| Formula | Space group | Case | Method | Remark | Result |
|---|---|---|---|---|---|
| adsorbate-free (111) surface of CoSi$_2$ with Si/Co/Si as its top three atomic layers | - | Cl atom (bonded to Ta; Cl-Ta 2.36 Å) of intact adsorbed TaCl5, adsorbed at an areal density of 0.91/nm² | PBEsol ΔSCF on r2SCAN+rVV10 geometries | not checked against measurements; at best metastable, as a reacted form is lower; a charge-transfer final state, so the main line may lie higher | ΔE$_B$(Cl 2p3/2) + Φ(adsorbate-free surface), relative to the average over 5 Cl bonded to Ta in gaseous TaCl$_5$ -2.92 eV |
| reaction Hf(CH3)(NH2)Cp2* → Hf(CH3)Cp2* + NH2* on Hf/N-terminated HfN(100) | - | - | optB88-vdW//rev-vdW-DF2 | the same calculation in rev-vdW-DF2 missed its lab check | energy barrier for the surface reaction from the adsorbed initial state 0.82 eV |
| m-HfO$_2$ | - | S-W pair (S$_\text{O}$–W$_\text{Hf}$), charge 0, spin 1, on the O site with 3 Hf at a mean 2.08 Å, about C1 symmetry, nucleus: Hf with 6 O at 2.03 to 2.25 Å and 1 S at 2.53 Å, 3.49 Å from the atom with the most spin | PBEsol on HSE06 geometries | - | net spin within the atom's Voronoi cell 0.013 electrons |
| Gd substituting for Hf at the 180° domain wall on (110) in ferroelectric orthorhombic (Pca2_1) HfO$_2$ | - | tetragonal distortion reversed and polar layers not offset, charge -1, defect at fractional (0, 0, 0) of the non-polar parent cell, one defect per 73 Å² of wall, wall migrating with O moving across the cation plane | r2SCAN on r2SCAN+rVV10 geometries | not checked against measurements; depends on the cell's width; uncorrected for its images' field, which can attract the wall | highest overall energy barrier for domain-wall motion past the defect in the easier direction 0.367 eV; overall energy barrier for the domain wall to pass the defect, harder direction 0.425 eV |
| non-crystalline In–Ga–Zn oxide with [In]:[Ga]:[Zn] = 3:2:1 | - | O atom (bonded to 1 In and 3 Ga at 1.90 to 2.22 Å), no defects, quench #4 | r2SCAN with semicore states | such values missed their lab check; a learned potential made the glass | ¹⁷O quadrupole coupling C_Q (eQV_zz/h) 3.89 MHz |
| bare GaAs(110) | - | surface Ga atom (bonded to 2 As, and to O of the adsorbate; 0.6 Å below the adsorbate-free surface's top heavy atom) beside adsorbed atomic O, coverage 0.74 per nm² | r2SCAN+rVV10 | a bond of the surface opens | d$_{min}$(Ga–As) 2.36 Å; longest Ga-As bond distance 2.38 Å; distance from surface Ga to the bonded O atom of the adsorbate 1.80 Å |
| 3C-GaP | - | Te-H pair (Te$_\text{P}$–H$_\text{i}$), charge +1, spin 1/2, about Cs symmetry, nucleus: P with 4 Ga at 2.36 Å, 2.36 Å from the atom with the most spin | DD-PBE0 on HSE06 geometries | this charge is never the stable one | net spin within the atom's Voronoi cell 0.040 electrons |
| As on Mo's site in free-standing monolayer 2H-MoS2 | - | - | r2SCAN+rVV10 | a lower bound, as the guest's own compounds aren't counted; not checked against measurements | E^f[D^0] at the Mo-rich limit, with solid As as the As reservoir 5.79 eV; E^f[D^0] at the S-rich limit, with solid As as the As reservoir 3.02 eV |
| alpha-quartz GeO$_2$ | No. 152 | Y-H pair (Y$_\text{Ge}$–H$_\text{i}$), charge 0, atom: O with 1 H at 0.99 Å, 1 Ge at 1.80 Å and 1 Y at 2.30 Å, 1.0 Å from the defect | r2SCAN ΔSCF | such values missed their lab check | O 1s XPS chemical shift relative to the defect-free host 1.44 eV; initial-state contribution to the O 1s core-level shift relative to the perfect crystal 0.89 eV; final-state relaxation contribution to the O 1s BE shift from the perfect-lattice value 0.55 eV |
| short-circuited Mo(110)/ZrO$_2$(001)/Mo(110) capacitor with a polar Pca2_1 film | - | 8-cation-plane slab, molybdenum in the bcc structure strained in plane to fit the ferroelectric, abrupt interfaces, no domain walls, polarization taken relative to the cubic CaF2-type phase | TASK on r2SCAN+rVV10 geometries | the same calculation in r2SCAN+rVV10 missed its lab check; includes any change in the interface's bonding | change in electron Schottky barrier height on polarization reversal (P away from minus toward the electrode) 0.02 eV |
| amorphous gallium-zinc oxide (2:1 Ga:Zn) | - | O atom (bonded to 2 Ga and 1 Zn; 2.54 Å from the defect) at interstitial H (charge -1; as a hydroxyl; nearest metals Ga at 2.3 Å, Zn at 2.4 Å, Ga at 2.5 Å, Ga at 2.5 Å and Zn at 2.7 Å) | LAK on r2SCAN geometries | such values missed their lab check; a learned potential made the glass; metals trap two of the electrons; includes a lasting rearrangement of the glass | ¹⁷O quadrupole coupling C_Q (eQV_zz/h) 4.93 MHz |
| a shorted capacitor of polar (Pca21) ZrO2 (001) between W(110) electrodes | - | 8 cation planes thick, bcc W strained to fit the film, abrupt single-domain model, polarization counted from cubic fluorite, with 1 O added for each outermost cation at its top interface, polarized toward the top interface, planes counted from the interface that the polarization points away from | r2SCAN+rVV10 | not checked against measurements | DOS(E$_F$) of cation plane 7 0.0027 per eV per cation; DOS(E$_F$) of cation plane 8 0.052 per eV per cation |
| hexagonal La$_2$O$_3$ | - | Ge-vacancy pair (Ge$_\text{La}$–V$_\text{O}$), charge +1, on the O site with 4 La at 2.37 to 2.45 Å, atom: Ge with 3 O at 1.90 to 1.92 Å, part of the defect | HSE06 ΔSCF on r2SCAN geometries | such values missed their lab check | Ge 2p core-level shift with respect to Ge_La in the +1 charge state -1.08 eV |
| amorphous In-Ga oxide (In:Ga = 1:1) | - | O atom (bonded to 1 In and 2 Ga; 3.09 Å from the defect) at an O vacancy holding one H (charge +1; as H on metal; the missing O was bonded to 3 Ga; nearest metals Ga at 1.7 Å, Ga at 2.0 Å, Ga at 2.3 Å, Ga at 3.3 Å and In at 3.5 Å) | HSE06 on r2SCAN geometries | such values missed their lab check; a learned potential made the glass | ¹⁷O quadrupole coupling C_Q (eQV_zz/h) 5.51 MHz |
| Si$_4$O$_5$N$_2$/Si(001) interface | - | O atom (bonded to 2 Si at 1.61 to 1.65 Å with an angle of 153°; 2.4 Å from the defect's centre; 0.3 Å into the amorphous Si4O5N2 from the interface) at interstitial H (charge -1; 1.0 Å into the Si from the interface) in a stack | PBEsol ΔSCF on HSE06 geometries | atoms' shifts narrowly missed their lab check; one small model of the interface; a bond of the stack has broken | O 1s BE shift (reference: mean peak position inside the amorphous Si$_4$O$_5$N$_2$, defect absent) -1.17 eV; initial-state contribution to the O 1s core-level shift relative to the mean line position inside defect-free amorphous Si$_4$O$_5$N$_2$ -0.39 eV; final-state term in ΔE$_B$(O 1s), taking the interior mean of the defect-free amorphous Si$_4$O$_5$N$_2$ as zero -0.78 eV |
| bare WC(0001), ending in W | - | ordered monolayer of the amine C8H19N (R-NH2 → RNH2*, R = octyl) | r2SCAN+rVV10 on rev-vdW-DF2 geometries | this kind of calculation missed its lab check | grafting density σ with minimum energy per molecule (σ = 3.9, 4.55 or 5.47) 3.90 molecules/nm² |
| W | No. 229 | Ti substituting for W at a ⟨100⟩ edge dislocation, dislocation with b = ⟨100⟩ lying along ⟨011⟩ in the (011) slip plane, defect–image distance 8.9 Å along the line | PBEsol | the same calculation in r2SCAN missed its lab check | binding energy to the dislocation (positive = attractive) 0.22 eV |
| wet-etch step in which F⁻, with NH$_4$⁺ present, breaks the Si-Si bond of Si(OH)F-Si on an edge of a ten-atom silicon cluster terminated by H (cluster model of the (100) Si face), in aqueous solution | - | 3 additional explicit water molecules, 1 M preassociated etchant, associative pathway | ωB97M-V/C-PCM//B3LYP-D4 | this method missed its lab check; in ωB97M-V/SMD it lies below a neighboring minimum, so is no barrier from that side | ΔG‡(TS1) vs. separated reactants (Si–F formation, 25 °C) 25.9 kJ mol⁻¹ |
| the reaction HCOOH* → HCOO* + H* on Ru(0001) precovered with 1.3 chd per nm² | - | 1.59 nm² cell, chd: 1,3-cyclohexadiene | optB88-vdW//rev-vdW-DF2 | the same calculation in rev-vdW-DF2 missed its lab check on clean surfaces' barriers; the search may have missed a lower arrangement of the layer; any barrier to entering the layer is left out | energy of the activated complex relative to the reactant in the gas phase -0.65 eV |
| diamond(100)-(2×1), with one H on each dimer atom | - | etch step (*C)2(*CH)CH + HCl(g) → (*C)2(*CH)CCl + H2(g) (HCl replacing H), 1.01 nm² cell | HSE06-D3(BJ)//r2SCAN+rVV10 | not checked against measurements | ΔE$_{ads}$ prior to reaction (< 0 when bound) -0.16 eV; energy of the separated products relative to the separated reactants 0.64 eV; reaction energy from separated reactants to adsorbed products 0.58 eV; E$_{des}$ of the gaseous product 0.06 eV |
| substitutional zirconium on an titanium site in a-Ti$_{35}$Al$_{15}$N$_{50}$ | - | site-averaged | r²SCAN | not checked against measurements; a learned potential made the glass; some hops don't start from their lowest state; sites were chosen for an easy hop of the host's atom | migration energy for exchange with a neighbouring Ti vacancy 0.59 eV |
| α-Ge | - | N-Sn pair (N$_\text{Ge}$–Sn$_\text{Ge}$), at the measured lattice, charge -1, Cs symmetry, local vibrational mode: the 2nd highest of 2 | HSE06 | the structure may be metastable in r2SCAN | harmonic wavenumber for a supercell of 64 lattice sites with single-k-point sampling 553 cm-1 |
| product complex of the gas-phase protolysis MgCp2 + HCOOH → Mg(HCOO)Cp + CpH | - | spin multiplicity 1 | ωB97X-D3(BJ) | - | length of the Mg–C bond that is cleaved in the reaction 2.79 Å; Mg-C Mayer bond order (bond broken by the reaction) 0.23; length of the H–O bond that is cleaved in the reaction 2.61 Å; H-O Mayer bond order (bond broken by the reaction) 0.00; r(Mg–O) for the bond made in the reaction 2.05 Å; MBO of the Mg–O bond that forms in the reaction 0.89 |
| a shorted capacitor of polar (Pca21) ZrO2 (001) between Ti-ended TiN(111) electrodes | - | 8 cation planes thick, rock-salt TiN strained to fit the film, abrupt single-domain model, polarization counted from cubic fluorite, with 1/2 O removed and 1/2 F added for each outermost cation at its top interface, polarized toward the top interface, at the interface that the polarization points toward | r2SCAN+rVV10 | not checked against measurements; the film reconstructed here | maximum O–cation rumpling at the film's termination (positive for O outward) 1.41 Å |
| Mo(110) with no preadsorbed species | - | band of the C-C stretch of CH3 bonded to C (one mode per cell) at the reacting site before the step Et* + H* → C2H6 (earlier: C2H6 dissociates at a bond to H), simulation cell of 1.1 nm² | rev-vdW-DF2 | such values missed their lab check in r2SCAN+rVV10 | harmonic wavenumber 950 cm-1 |
| amorphous Ga$_2$O$_3$ (a-Ga$_2$O$_3$) | - | 108 O atoms, no defects, quench #7 | r²SCAN | not checked against measurements; a learned potential made the glass | initial-state ΔBE(O 1s), avg. of the 99 atoms bonded to 3 Ga vs. avg. of all O 0.00 eV; initial-state ΔBE(O 1s), avg. of the 7 atoms bonded to 4 Ga vs. avg. of all O 0.19 eV |
| amorphous InGaZnO$_4$ (a-InGaZnO$_4$) | - | H atom (neighbours In at 1.71 Å (which has 5 O); nearest O at 2.49 and 2.53 Å) at an O vacancy holding one H (charge -1; as H on metal; the missing O was bonded to 1 In and 2 Ga; nearest metals Ga at 1.7 Å, Ga at 1.8 Å, In at 2.4 Å, Zn at 2.8 Å and Zn at 3.2 Å) | HSE06 on r2SCAN geometries | such values missed their lab check, which had only other elements; a learned potential made the glass; metals trap two of the electrons, and in HSE06 such forms are almost never as stable as charge +1 | NQCC C_Q for ²H 0.062 MHz; asymmetry parameter of the nuclear quadrupole interaction 0.14 |
| β-phase Si$_3$N$_4$ (0001) surface functionalized with NH$_2$ at 6.0 groups/nm² and NH at 6.0 groups/nm² | - | etch step (*N)2(*NH)Si(CH3) + HCl(g) → (*N)2(*NH)SiCl + CH4(g) (HCl replacing CH3), in-plane cell area of 1.50 nm² | rev-vdW-DF2//r2SCAN+rVV10 | r2SCAN+rVV10 missed its lab check on barriers; a higher saddle may lie on the way; the saddle may be that of another motion | TS energy relative to isolated reactants 0.95 eV; E(TS) − E(adsorbed products) 2.30 eV |
| ordered inverse spinel Zn$_2$SnO$_4$ | No. 91 | substitutional Na impurity at the Sn site (Na$_\text{Sn}$) | HSE06 | this charge state isn't settled | nearest-neighbour Na–O distance, charge state +3 2.21 Å; off-centre displacement of the Na atom at charge +3 2.17 Å; nearest-neighbour Na–O distance, charge state 0 2.15 Å; off-centre displacement of the Na atom at charge 0 0.27 Å; nearest-neighbour Na–O distance, charge state -1 2.17 Å; off-centre displacement of the Na atom at charge -1 0.27 Å |
| α-cristobalite SiO$_2$(101) slab with 4.9 single Si–OH groups per square nanometer of surface | - | reaction Ga-O-H* + ZnEt2 → Ga-O-ZnEt* + C2H6 (next cycle's ligand exchange; following O-H* + GaMe3 → O-GaMe2* + CH4 and then O-GaMe2* + H2O → O-GaMe(OH)* + CH4 and then O-GaMe(OH)* + H2O → O-Ga(OH)2* + CH4; the grafted Ga is bonded to one O and one OH of the surface), simulation cell of area 1.63 nm² | r2SCAN+rVV10 | the starting surface has a lower form | length of the new zinc–oxygen bond in the reaction product 1.79 Å |
| In–N bond cleavage in InCl$_2$(H$_2$O)-NHIn(OH)$_2$(H$_2$O) (a cluster model of InN) by HF together with H$_3$O⁺ in aqueous solution | - | via initial addition of the incoming ligand to the metal, 1 M etchant as a preformed complex, 3 added explicit waters | LC-ωPBE-D3(BJ)/SMD//B3LYP-D4 | this method missed its lab check; the metal has fewer neighbors than in many solids, so may react far more easily than its film; the metal may hold too few waters; ωB97M-V's barriers on metals are below measured ones; forms with a further bridge, which can be much lower, were left out | effective activation Gibbs energy at 25 °C (maximum rise above the lowest preceding minimum, reactants included) 68.2 kJ mol⁻¹; lg(k/s⁻¹) per bond from Eyring theory at 25 °C and c(preassociated etchant) = 1 mol/L 0.8 |
| near-interface oxygen vacancy in a-HfO$_2$/a-SiO$_2$, structural model 2 | - | 1.0 Å into the amorphous HfO2 from interface 1, total charge 0, reaction: the O vacancy + H2 → 2 H on its cations | r2SCAN + harmonic transition-state theory | one path at one site in one model; the H2 is bound to the site; only H's modes are counted; no tunnelling; not checked against measurements | hydrogen-to-deuterium isotope effect on the backward reaction rate at 125 °C 1.0; hydrogen-to-deuterium isotope effect on the backward reaction rate at 400 °C 1.2 |